DFT results

We ran r2SCAN meta-GGA on La2CrAl3 (P63/mmc) and found that its density of states within about 0.4 eV of the Fermi level is 0.586 states/eV per atom, its spin polarisation near the Fermi level is 9.55 % and its largest spin moment on one atom is 3.747 μB.
We ran SCAN on intermetallic ScPd (Pm-3m) and found that its density of states within about 0.4 eV of the Fermi level is 0.595 states/eV per atom.